Simulation summary

HLE17 gives tetragonal MnFe2Al3 (P4/mmm) (at p = 12 GPa) a magnetization M of 0.9 μB per atom.
r²SCAN+SOC gives V10CuAg (C2/m) an electronic density of states near the Fermi level (within about 0.4 eV) of 1.038 states/eV per atom.
HISS+SOC gives hexagonal AuCu5 (P-62m) a theoretical bandgap of 0.0 eV.
WC predicts that 8H-SiC (P63mc) has a theoretical bandgap of 1.7 eV. In experiments on SiC (P63mc), the band gap is 2.86 eV (8H, indirect, exciton gap).